DFT results

rhombohedral ZnSiN₂ (R3m, no. 160), biaxial ε_∥ = -1.6%, (0001) plane by PBEsol => energy relative to the unstrained cell 7.173 meV/atom, mean in-plane stress, positive in tension -6.846 GPa
tetragonal PdPbBi (I4mm, no. 107), biaxial ε_∥ = +0.5%, (001) plane by LDA (VWN) (remark: doubtful: it includes the strain energy of another functional's geometry) => energy relative to the unstrained cell 2.732 meV/atom
InGa3Al2N6 (Cm), +1% biaxial strain in the (001) plane by r2SCAN => energy relative to the unstrained cell 2.881 meV/atom, mean in-plane stress, positive in tension 4.004 GPa
cobalt blue (CoAl₂O₄), -2.4% [110] uniaxial strain by rigid-ion Morse (force field) => energy relative to the unstrained cell 4.132 meV/atom, uniaxial stress, positive in tension -6.003 GPa